ordered Hf0.5Zr0.5Si [P2_1/m] | DFT-r2SCAN | absorption cross section per unit volume of a small sphere in water from 400 to 700 nm 14 μm²/μm³ | absorption cross section per unit volume of a small sphere in water from 700 to 1350 nm 4.9 μm²/μm³
Li2BaCd2Ge2 [R-3m] | DFT-r2SCAN | cell volume per atom 22.9 Å3/atom
MgAl2SnO6 [R3] | DFT-HSE06 | calculated band-gap energy 5.16 eV
CrZrSe4 [P2/m] | r2SCAN+rVV10 | shortest Cr–Se bond length 2.53 Å | shortest Zr–Se bond length 2.65 Å
Hf2Ta3Ir [P6_3/mmc] | DFT-r2SCAN | real part ε1 of the complex permittivity for 633 nm light -1.3 | imaginary part of the dielectric function at 633 nm 31
SrCo2Sb2 [I4/mmm] | DFT-r2SCAN | density of states at the Fermi energy including spin-orbit interaction 0.45 per eV per atom
RbTl2AlF6 [R-3m] | DFT-r2SCAN | hole effective mass mh* in the (001) plane 1.3 m0 | hole effective mass along the c axis 22 m0
Ni2Pt [C2/m] | DFT-r2SCAN | cell volume per atom 12.4 Å3/atom